Computed values

CrRu3 [Imm2], neutral Cr vacancy, 36-atom cell | r2SCAN | density of electronic states g(E) within roughly 0.4 eV on either side of the Fermi level: 0.939 states/eV per atom
InTeS2 [R-3m] | r2SCAN+D3(BJ) | density of electronic states g(E) within roughly 0.2 eV on either side of the Fermi level: 0.329 states/eV per atom | mean Fermi velocity ⟨v_F⟩: 5.575 10⁵ m/s
AgAl5Se8 [P-42m] | PBEsol | hole conductivity effective mass (directional harmonic mean): 0.814 m0 | polycrystalline shear modulus in the Voigt-Reuss-Hill approximation: 18.65 GPa | E_VRH: 47.99 GPa | C11: 61.72 GPa | C12: 40.34 GPa | C13: 24.95 GPa
YZn2Ga2 [I4/mmm], (100) surface, 12.1 Å thick | HSE06 (remark: doubtful: it includes the strain energy of another functional's geometry) | E_surf: 1.0 J/m^2
LaHf2Ir2 [I4/mmm] | r2SCAN+SOC | density of electronic states g(E) within roughly 0.4 eV on either side of the Fermi level: 0.759 states/eV per atom
CaTaNO2 [I4/mcm] | r2SCAN | V/N: 12 A^3/atom
Pb2SnSTe2 [P3m1] | LDA (remark: doubtful: it includes the strain energy of another functional's geometry) | E_f: -0.4 eV atom⁻¹
Y3ScIn4N8 [Cm] | r2SCANh | calculated largest gap near E_F: 2.059 eV | calculated E_LUMO − E_HOMO: 2.059 eV
LaScAgGa [F-43m] | HISS | calculated energy gap: 0.0 eV
Ba2YZrO6 [C2/m], Cl substituting for O (5-fold site), 1 in 18 | PBEsol | substitutional energy: -0.2 eV
EuPd3 [Pm-3m], (111) surface, 9.5 Å thick | HSEsol | calculated energy gap: 0.0 eV
HfTi4S10 [P-3m1], V(S)[0] (site 2 of 5), 60-atom host supercell, chemical potentials taken from the elemental phases | r2SCAN+D3(BJ) | formation enthalpy: 3.1 eV